{"compound": "trigonal ordered CdTe0.5Se0.5", "space_group": "P3m1, no. 156", "system": "(10-10)-oriented surface, outermost layer CdSe, subsurface CdTe, from the bulk band edges", "method": "HSE", "E_vac − E_VBM [eV]": 5.75}
{"compound": "monoclinic BaAgAsS3", "space_group": "C2/m, no. 12", "system": "(11-1)-oriented surface, outermost layer a half-occupied layer of S, subsurface As, from the bulk band edges", "method": "r2SCAN+rVV10", "E_vac − E_VBM [eV]": 5.90}